Calculated properties

Hf$_3$S$_4$Se$_2$, two-dimensional (2D) nanosheet | PBE | calculated maximum gap around the Fermi energy 0.753 eV | calculated HOMO-LUMO gap 0.753 eV
Mg3CdF8 (P2/m), neutral F vacancy (site 3 of 4), 24-atom cell | HSE06 (remark: doubtful) | calculated maximum gap around the Fermi energy 3.725 eV | calculated HOMO-LUMO gap 0.918 eV | net μ$_{spin}$ per cell 0.998 μ_B | maximum local spin moment 0.159 μ_B